Simulation summary

HSE06 predicts that wurtsalt ZnZrN2 (P3m1) (+3% biaxial strain in the (0001) plane) has a computed smallest direct gap of 3.569 eV.
DD-RSH-CAM gives tetragonal Zn2GeSiN4 (I-4, No. 82) ((001) biaxial strain, ε = -3%) a computed smallest direct gap of 4.843 eV.
PBEsol predicts that tetragonal CaLiP (P4/nmm, No. 129) has a computed smallest direct gap of 0.953 eV.
HSE06 predicts that trigonal Al2BAs3 (P3m1, No. 156) (-0.5% strain applied along the [0001] axis) has a computed smallest direct gap of 1.205 eV.
SOGGA predicts that tetragonal Be2SSe (P-4m2, No. 115) (under 4.5 GPa pressure) has a computed smallest direct gap of 2.313 eV.
GW (G0W0 from r2SCAN) gives theta-Al2O3 (C2/m) a computed smallest direct gap of 7.990 eV. When Al2O3 (hR10, R-3c) is measured, the band gap is 8.7 eV (ceramic, >99% purity).
HISS gives SiGeCl4 (Pmn21) (+2% biaxial strain in the (100) plane) a computed smallest direct gap of 3.299 eV.
RS-DDH gives tetragonal TaRb2SI5 (I4mm, No. 107) a computed smallest direct gap of 2.576 eV.
HISS predicts that monoclinic NaCs3Fr2H6 (Cm, No. 8) has a computed smallest direct gap of 3.292 eV.
HISS predicts that tetragonal K4H3F (I4/mmm, No. 139) has a computed smallest direct gap of 5.297 eV.
HSE06 predicts that Al2PAs (P3m1) (+2.4% biaxial strain in the (0001) plane, other dimensions held) has a computed smallest direct gap of 2.392 eV, an energy relative to the unstrained cell of 15.21 meV/atom and a mean in-plane stress, positive in tension of 4.503 GPa.
GW (G0W0 from r2SCAN) gives trigonal tellurium (P3_121, No. 152) (-1% strain applied along the [0001] axis) a computed smallest direct gap of 1.222 eV. In experiments on unstrained Te (P3121), the band gap is 0.33 eV (0 K).